Computed values

## GaAlSb2 in P-4m2, interstitial Mg, an ordered alloy
HSE results
remark: a lower state may be missing; the guest may have taken a host atom's site; spin-orbit coupling matters here, and is left out; this method missed its lab check
transition level above valence band (+2/0): 0.50 eV
transition level below conduction band (+2/0): 0.60 eV

## rutile GeO2 in P42/mnm, vanadium (V, which isn't a vacancy) on Ge's site
HSE results
remark: less sure for a partly filled d or f shell; the host's gap may be too narrow; this method missed its lab check
transition level above valence band (+1/0): 0.74 eV
transition level below conduction band (+1/0): 3.03 eV
transition level above valence band (0/-1): 2.69 eV
transition level below conduction band (0/-1): 1.09 eV

## ordered Ga$_{0.75}$Al$_{0.25}$P in P$\bar{4}$3m, W in an interstitial position (W$_\text{i}$), alloy with ordered site occupancies
HSE results
remark: a lower state may be missing; spin-orbit coupling matters here, and is left out; less sure for a partly filled d or f shell; a charge may not be stable; this method missed its lab check
transition level above valence band (+3/+2): 0.06 eV
transition level below conduction band (+3/+2): 2.23 eV

## cubic Y2O3 in Ia-3, F on O's site, net spin 1 μB at charge 0 and 0 μB at charge -1, in a metastable form at charge 0
r²SCAN results
remark: it has rearranged away from the named sites; this method missed its lab check
transition level above valence band (0/-1): 3.95 eV
transition level below conduction band (0/-1): 0.72 eV

## arsenic triselenide in C2/m, Nb incorporated on the As sublattice (Nb$_\text{As}$), 4i lattice site, nearest-neighbour shell of 6 Se atoms, mean separation 2.68 Å
HSE results
remark: less sure for a partly filled d or f shell; a charge may not be stable; this method missed its lab check
transition level above valence band (+2/+1): 0.61 eV
transition level below conduction band (+2/+1): 0.41 eV
transition level above valence band (+1/0): 0.74 eV
transition level below conduction band (+1/0): 0.28 eV
transition level above valence band (0/-1): 0.79 eV
transition level below conduction band (0/-1): 0.23 eV

## zinc-blende gallium phosphide, native Ga interstitial (Ga$_\text{i}$), M$_{tot}$ = 1 μ_B at q = 0, M$_{tot}$ = 0 μ_B at q = -1
HISS results
remark: one charge is never the lowest (negative U); this method missed its lab check
transition level above valence band (0/-1): 1.92 eV
transition level below conduction band (0/-1): 0.62 eV

## α-antimony telluride, Sr incorporated on the Sb sublattice (Sr$_\text{Sb}$)
DD-RSH-CAM + a hydrogenic model with r²SCAN's band mass results
remark: an unsure finite-size correction; spin-orbit coupling matters here, and is left out; this method missed its lab check
transition level above valence band (0/-1): 0.00 eV
transition level below conduction band (0/-1): 0.28 eV

## rhombohedral lithium niobate in R3c, Ir incorporated on the Li sublattice (Ir$_\text{Li}$)
G0W0@r²SCAN + r²SCAN relaxation energies results
remark: spin-orbit coupling matters here, and is left out; a charge may not be stable; less sure for a partly filled d or f shell; the host's gap is unsure; not converged with the cell's size; not checked against measurements
transition level above valence band (+3/+2): 2.25 eV